Computed values

rev-vdW-DF2 predicts that phosphorus atom replacing sulfur in a free-standing 2H-WS2 monolayer (remark: a lower bound, as the guest's own compounds aren't counted; not checked against measurements) has a formation energy of the defect in its neutral state, W-rich, with P from black P of 0.84 eV and a formation energy of the defect in its neutral state, S-rich, with P from black P of 2.08 eV.

rev-vdW-DF2 gives Ta on W's site beside O on Se's site in free-standing monolayer 2H-WSe2 (remark: a lower bound, as the guest's own compounds aren't counted; not checked against measurements) an E_form (neutral, W-rich, Ta ref. bcc Ta, O ref. O2 gas) of -3.41 eV and an E_form (neutral, Se-rich, Ta ref. bcc Ta, O ref. O2 gas) of -4.15 eV.

HSE06 hybrid DFT gives an adatom of Pt on free-standing monolayer 1T-SnS2 (remark: a hybrid suits the metal reservoir poorly; not checked against measurements) a defect formation energy in the neutral charge state, with the Pt chemical potential set by fcc Pt of 0.68 eV.

HSE06 hybrid DFT gives Pd on N's site in free-standing monolayer h-BN (remark: a hybrid suits the metal reservoir poorly; not checked against measurements) a formation energy when neutral (from fcc Pd and N2 gas) of 6.84 eV.

rev-vdW-DF2 gives P on S's site beside a vacancy of S in the same plane in free-standing monolayer 2H-MoS2 (remark: a lower bound, as the guest's own compounds aren't counted; not checked against measurements) a formation energy of the defect in its neutral state, Mo-rich, with P from black P of 2.04 eV and a formation energy of the defect in its neutral state, S-rich, with P from black P of 4.71 eV.

rev-vdW-DF2 gives F on Se's site in free-standing monolayer 1T-ZrSe2 (remark: depends on the cell's size; not checked against measurements) an E_f(q = 0), F2 gas and solid Se references of -2.70 eV.

HSE06 hybrid DFT gives Zn substitutional at the Sn site of freestanding single-layer 1T-SnSe2 (remark: not checked against measurements) a formation energy when neutral (from hcp Zn and α-Sn) of 0.96 eV.

rev-vdW-DF2 predicts that Br_Se defect in a free-standing InSe monolayer (remark: depends on the cell's size; not checked against measurements) has a ΔH_f for q = 0 with solid Br and solid Se as reservoirs of 0.57 eV.